Simulation summary

Formula; Symmetry; Case; Method; Result
CaZrIr2Al; I-4m2; -; GGA-PBEsol; "lowest optical phonon frequency at Γ (imaginary shown as negative) 103.5 cm^-1; ab-plane electron-phonon resistivity at 300 K 33.45 μΩ-cm; phonon-limited resistivity along the c axis at 300 K 27.33 μΩ-cm; EPC constant λ 0.304; electron mean free path (EMFP) at 300 K 6.322 nm"
Fr4Na4Te3Se; I4mm; +2% uniaxial strain along [110]; r²SCAN; lowest optical phonon frequency at Γ (imaginary shown as negative) 27.46 cm^-1